Calculated properties

Formula & Symmetry & System & Functional & Remark & Result \\
\hline
the reaction Ni(CH2CHCH2)2* + H* → Ni(CH2CHCH2)* + CH3CHCH2* on Ni/Si-terminated NiSi(111) precovered with 2.6 H per nm² & - & 1.16 nm² cell & optB88-vdW//rev-vdW-DF2 & the same calculation in rev-vdW-DF2 missed its lab check on clean surfaces' barriers; the layer rearranges into a higher form than its reference, and a lower one may exist & activation barrier from reactants adsorbed at infinite separation 0.63 eV; ΔΔE_TS (covered − clean, each vs. gas phase) 0.37 eV \\
the reaction N2O* → N2* + O* on Rh(111) precovered with 1.3 hfac per nm² & - & 1.57 nm² cell, hfac: hexafluoroacetylacetonate & RPBE//rev-vdW-DF2 & not checked against measurements & energy of reaction with all species adsorbed separately -2.65 eV \\
ZnSe & F-43m & in shear on (111) along [1-10], other stresses relaxed & r2SCAN meta-GGA & - & volumetric strain at a shear strain of 21% -1.3 %; volumetric strain at a shear strain of 24.5% -1.8 %; volumetric strain at a shear strain of 28% -2.5 %; volumetric strain at a shear strain of 31.5% -3.2 %; volumetric strain at a shear strain of 35% -4.0 %; volumetric strain at a shear strain of 38.5% -4.8 % \\
phosphorus-doped SnO$_{2}$ (P42/mnm) with [P_Sn] = 5.7×10²⁰ cm⁻³ (2.08% of that sublattice) & - & neutral dopants arranged periodically, fixed undoped r2SCAN cell, without spin-orbit interaction & TASK on r2SCAN geometries & not checked against measurements & valence-band shift ΔE$_{v}$ relative to the undoped crystal, aligned at the host cores 0.055 eV; unfolded spectral weight of the valence band maximum 89 %; P-projected weight of the valence-band edge 0.0 %; change in CBM energy due to doping, with the host atom cores as reference -0.136 eV; spectral weight retained by the conduction band edge 98 %; fraction of the conduction band edge state on phosphorus 1.6 % \\
α-cristobalite SiO2(101) with 4.9 OCH3 per nm² & - & C atom (in C2H5S; bonded to 2 H, C and S) of reacted EtSH (split into C3H8S (with CH3 from the slab, with no bond to the surface) and H (on O)), coverage 0.61 per nm² & PBEsol ΔSCF on r2SCAN+rVV10 geometries & not checked against measurements; other products may be lower & ΔBE(C 1s) relative to C bonded to 2 H, C and S in gaseous C2H5SH -1.21 eV \\
a-InGaZnO$_{4}$ cooled at a rate of 270 × 10¹² K/s & - & H that isn't a hydroxyl's at an O vacancy holding one H (charge 0; with one electron trapped on metals) & HSE06 on r2SCAN geometries & not checked against measurements; a learned potential made the glass; such forms are almost never the stable ones; some sites may ionize in a larger cell; some sites aren't minima in HSE06; some sites have a separate and much higher structure than the next lower charge's & average isotropic ¹H hyperfine coupling constant over 21 sites 44 MHz; ¹H isotropic hyperfine coupling a$_{iso}$ (lowest of 21 sites) 3.0 MHz; ¹H Fermi contact hyperfine coupling (highest of 21 sites) 205 MHz; site-to-site variation in the isotropic ¹H hyperfine coupling (1σ, 21 sites) 59 MHz; isotropic ¹H hyperfine constant averaged over the 3 sites coordinated by 1 In and 1 Ga 81 MHz; isotropic ¹H hyperfine constant averaged over the 5 sites coordinated by 1 In and 1 Zn 26 MHz \\
HfSiO4 & I41/amd & Al on Si's site next to N on O's site, charge +3, spin 1/2, about C1 symmetry, nucleus: O with 1 Si at 1.63 Å and 2 Hf at 2.11 to 2.33 Å, 2.85 Å from the atom with the most spin & DD-PBE0 on HSE06 geometries & - & isotropic ¹⁷O hyperfine constant A$_{iso}$ -3.84 MHz; axial component of the ¹⁷O hyperfine tensor, (A∥ − A$_{iso}$)/2 -1.83 MHz; ¹⁷O NQCC -3.07 MHz; N↑ − N↓ in the atom's Voronoi cell 0.010 electrons \\
CHC(CF$_{3}$)(O)O* dissociation to CHC(CF$_{3}$)O* + O* at the (100) surface of iridium & - & - & r2SCAN+rVV10//rev-vdW-DF2 & the same calculation in rev-vdW-DF2 missed its lab check; the barrier may be too low, as DFT didn't follow the whole path & E$_{a}$ from the adsorbed reactant 0.22 eV \\